DFT results

RPBE//r2SCAN+rVV10 predicts that the reaction Sn(tfac)4* + 4 H* (on O) → Sn vacancy holding 4 H + Sn(tfac)4(g) (tfac = trifluoroacetylacetonate) at a top Sn atom (originally bonded to 5 O) on bare rutile SnO2(110) (1.29 nm² cell) (remark: not checked against measurements; a state may be metastable; crowded by its periodic images; sensitive to the slab's thickness) has an energy required for desorption of the etch product of -2.19 eV.